DFT results

[PBEsol ΔSCF on r2SCAN+rVV10 geometries] hydroxylated (0001) slab of wurtzite ZnO (bridging OH: 5.6 nm⁻²), Zn atom (in C2H5Zn; bonded to C, and to 2 O of the surface) of reacted ZnEt2 (split into C2H5Zn (on O) and C2H5 (on Zn)), adsorption density 0.92 nm⁻² (remark: its lab check passed, but had no case like this; the slab has an unscreened polarization field; the slab's own field lowers the top's lines by roughly 0.2 eV against the substrate's; its calibration, in a metal, may not carry over; other products may be lower): Zn 2p3/2 binding energy (referenced to the vacuum level of the adsorbate-free surface, calibrated to one measured line) = 1024.81 eV